Simulation summary

r2SCAN gives a substitutional In atom in hcp elemental silver [P6₃/mmc] (1 in 36) (remark: doubtful: it includes the strain energy of another functional's geometry) a ΔE_sub of -0.48 eV. HSE06 predicts that Hf substituting for Zr in YZrCo2 [P4/mmm] (1 in 8) (remark: doubtful: it includes the strain energy of another functional's geometry) has a ΔE_sub of 0.00 eV. r2SCAN predicts that Fe on the Ca site in infinite-layer CaCuO₂ (1 in 8) has a ΔE_sub of 4.56 eV. HSE06 gives Li on the Zn site (site 4 of 5) in Mg₃Zn₅S₅Se₃ [Pm] (1 in 10) (remark: doubtful: it includes the strain energy of another functional's geometry) a ΔE_sub of 0.97 eV. r2SCAN predicts that O on the N site (site 1 of 3) in SrMg₂CrN₄ [Pmn2₁] (1 in 16) has a ΔE_sub of -2.85 eV. BLYP predicts that Li on the Cu site in Sr₂Pt₄CuAl₃ [P4̄m2] (1 in 4) (remark: doubtful: it includes the strain energy of another functional's geometry) has a ΔE_sub of -0.86 eV. TM gives P substituting for Se (next to 3 Pd) in a sheet of PdSnSe3 (1 in 12) (remark: doubtful: it includes the strain energy of another functional's geometry) a ΔE_sub of 0.38 eV. PBEsol predicts that Sn on the Sb site (next to 3 Ga and 1 In) in InGa₅Sb₆ [P2] (1 in 12) (remark: doubtful) has a ΔE_sub of 0.48 eV. PET-OMat-S (machine-learned potential) gives Sn substituting for Al in Zr5AlPb2 [C2/c] (1 in 4) a ΔE_sub of -0.25 eV. SOGGA predicts that Ag substituting for Pd (next to 8 Pd and 4 Te) in Pd5Au2Te [C2/m] (1 in 20) has a ΔE_sub of 0.22 eV. PET-MAD-S 1.6 (machine-learned potential) predicts that Al on the Sn site (site 5 of 5) in Zr₄NbNi₅Sn₅ [R3m] (1 in 15) has a ΔE_sub of 0.28 eV. rev-vdW-DF2 gives In on the Sb site (5-fold site) in stibnite antimony sulfide (1 in 16) (remark: doubtful: it includes the strain energy of another functional's geometry) a ΔE_sub of -0.16 eV.